Crystal & System & Method & Remark & Gas-phase electronic part of the Gibbs energy barrier at 25 °C [kJ/mol] & Continuum solvation part of the Gibbs energy barrier at 25 °C [kJ/mol] & Zero-point part of the Gibbs energy barrier at 25 °C [kJ/mol] & Thermal enthalpy part of the Gibbs energy barrier at 25 °C [kJ/mol] & Entropic (-TΔS) part of the Gibbs energy barrier at 25 °C [kJ/mol] \\
\hline
aqueous cleavage of the Si-H bond of Si(OSiH3)(SiH3)(OH)-H (a cluster model of silicon with oxygen) by F⁻ & 3 further explicit waters, etchant at 1 mol/L, associative path & ωB97M-V/SMD//B3LYP-D4 & this method missed its lab check & -76.1 & 84.7 & -2.9 & -5.0 & 66.4 \\
the aqueous cleavage of the Ge-Ge bond of GeH(SiH3)2-GeH3 (a cluster model of SiGe) by F⁻ & 3 further explicit waters, etchant at 1 mol/L, direct path with no adduct & ωB97M-V/SMD//B3LYP-D4 & this method missed its lab check; ωB97M-V's barriers for Ge and SiGe are far above those from measured etch rates & 43.7 & 76.9 & -9.9 & 1.1 & 52.2 \\
aqueous cleavage of the Si-O bond of SiF2-O in the ring SiF2O(SiH2O)2 (a cluster model of strained SiO2) by water (helped by H3PO4) & 3 further explicit waters, etchant at 1 mol/L, associative path & ωB97M-V/SMD//B3LYP-D4 & this method missed its lab check & -66.8 & 47.6 & 10.0 & -2.0 & 61.2 \\
Si–H bond cleavage in Si(OH)F₂-H by HF₂⁻ in aqueous solution & 3 further explicit waters, etchant at 1 mol/L, associative path & ωB97M-V/SMD//B3LYP-D4 & this method missed its lab check & 81.7 & -16.7 & -11.0 & -3.6 & 7.4 \\